Task: estimate the r²SCAN+rVV10 result for a W-for-Ti substitution in pyrochlore Lu2Ti2O7 in Fd-3m (1 out of 8) (remark: doubtful: the moment doesn't fit the electron count, so bands are partly filled on this k-mesh).
Answer: net spin magnetic moment per cell 1.889 Bohr magnetons and max. atomic spin moment m_s 0.832 Bohr magnetons

Task: estimate the r2SCAN meta-GGA result for a Ti-for-Cd substitution in wurtzite CdSe in P63mc (dopant: Ti, 12.5%).
Answer: net spin magnetic moment per cell 1.969 Bohr magnetons and max. atomic spin moment m_s 1.569 Bohr magnetons